First-principles data

We ran RPBE//r2SCAN+rVV10 on the reaction O-H* + SiHMe3 → O-SiMe3* + H2 (first ligand exchange) on (101) surface of α-cristobalite SiO2 with 4.9 Q³ silanols per nm² (calculated in a cell of 1.63 square nanometers) (remark: not checked against measurements) and found that its adsorption energy E_ads of the reactant (negative = exothermic) is 0.16 eV, its final-state energy with the by-product desorbed, referenced to the isolated reactants is -0.66 eV, its reaction energy from isolated reactants to adsorbed products (before desorption) is -0.62 eV and its gaseous product desorption energy is -0.03 eV. We ran HSE06-D3(BJ)//r2SCAN+rVV10 on the reaction GeH3SiH3(g) → GeH3* + SiH3* (dissociative adsorption) at the two atoms of one dimer (bare Ge and bare Ge) on 2×1-reconstructed Ge(001), otherwise H-terminated (cell cross-section 2.56 nm² parallel to the surface) (remark: not checked against measurements) and found that its E_ads before reaction (negative = bound) is -0.72 eV and its product energy referenced to the separated reactants is -2.33 eV. We ran HSE06-D3(BJ)//r2SCAN+rVV10 on the etch step (*N)2SiF2 + HF(g) → (*N)SiF3 + *NH (HF breaking the Si-N back bond; once the site has reacted with 1 HF; the site also has a dative bond to *NH2) on β-Si3N4(0001) with 6.0 OH and 6.0 NH per nm² (1.50 nm² cell) (remark: not checked against measurements; the surface is metastable, as it has a lower form) and found that its adsorption energy E_ads before reaction (negative = exothermic) is -0.65 eV and its relative energy of the product (separated reactants = 0) is -0.84 eV. When the reaction Ga(CH3)3(g) → Ga(CH3)2* + CH3* (dissociative adsorption) at two top atoms that face each other across a trough (bare Si and bare Si) on otherwise hydrogen-terminated Si(110) surface (cell cross-section 1.25 nm² parallel to the surface) is calculated with rev-vdW-DF2//r2SCAN+rVV10 (remark: not checked against measurements), the E_ads before reaction (negative = bound) is -0.42 eV and the product energy referenced to the separated reactants is -2.80 eV.